First-principles data

Within r2SCAN+rVV10, Mn_3/NiAl(110) (clean surface) (most stable structure that is 3D or stands on the surface) is found to have a smallest Mn-Mn separation within the cluster of 2.64 Å, a shortest distance to a surface Ni atom of 2.41 Å, a total Bader charge of the cluster of 0.84 e, a total Hirshfeld spin moment of the cluster of 4.7 μB and an adhesion energy relative to the free cluster frozen in its supported geometry (positive = bound) of 5.78 eV. adsorbed Mn cluster of size n = 3 on an isolated MoS₂ monolayer with a 1/16 fraction of S vacancies in its top S plane (lowest-energy flat-lying configuration) was studied in r2SCAN+rVV10 (remark: the flat form isn't level), where its smallest Mn-Mn separation within the cluster equals 2.46 Å, its shortest distance to a surface S atom equals 2.39 Å, its total Bader charge of the cluster equals 1.51 e, its total Hirshfeld spin moment of the cluster equals 3.3 μB and its adhesion energy relative to the free cluster frozen in its supported geometry (positive = bound) equals 5.62 eV.